Simulation summary

According to GFN1-xTB (tight binding), Al2 As2 Ga1 P1 in Cm (-2.25% isotropic strain within the (001) plane) has an average volume per atom of 21.5 A^3/atom.

At the WC level, MnP-type PdSi shows a density of states N(E) averaged over approximately E_F ± 0.2 eV of 0.276 states/eV per atom.

According to LDA, Bi in Fm-3m has a mean Fermi velocity ⟨v_F⟩ of 13.07 10⁵ m/s.

According to PBE, a 2D slab of Nb1 S2 has a density of states N(E) averaged over approximately E_F ± 0.2 eV of 0.886 states/eV per atom and a mean 2D Young's modulus of 88.34 N/m.

At the SevenNet-l3i5 (machine-learned potential) level, Co3 Mo1 Ru3 W1 in Pm shows an isotropic shear modulus μ (Hill approximation) of 64.58 GPa and an E_VRH of 179.6 GPa.

At the PBEsol level, C1 Hf4 N1 in I4̄m2 (-0.75% isotropic strain within the (001) plane) shows an average volume per atom of 15.5 A^3/atom.

According to PET-OMat-S (machine-learned potential), Si4 Ta1 Ti2 Zr1 in Pmmm has an average volume per atom of 16.0 A^3/atom.

According to PET-OMat-S+D3(BJ) (machine-learned potential), O5 Ta2 in Pmmn (+1.5% isotropic strain within the (100) plane) (remark: doubtful) has an E_strained − E_unstrained of 7.033 meV/atom and an avg. in-plane stress (+ = tension) of 4.944 GPa.

At the LDA level, Mo2TaNbO8 in Cmm2 (-1.5% biaxial strain in the (001) plane) shows an average volume per atom of 11.0 A^3/atom.

According to PET-MAD-S 1.6 (machine-learned potential), ordered TiTa₀.₅Nb₀.₅Ru₂ in P4/mmm (+0.8% isotropic strain within the (001) plane) has an E_strained − E_unstrained of 1.565 meV/atom and an avg. in-plane stress (+ = tension) of 2.080 GPa.

At the PET-OMat-S+D3(BJ) (machine-learned potential) level, ordered CdS₀.₂₅Se₀.₂₅Te₀.₅ in R3m (+3% isotropic strain within the (0001) plane) shows an average volume per atom of 31.7 A^3/atom.

At the LDA level, ordered GeS₀.₂₅Te₀.₇₅ in Pm (+1.5% isotropic strain within the (010) plane) shows an average volume per atom of 24.7 A^3/atom.